InAlO3 (indium aluminum oxide) (space group P63/mmc, #194) by r²SCAN+rVV10 with independent particles and G0W0's gap => high-frequency dielectric constant ε∞ in the independent-particle approximation 3.26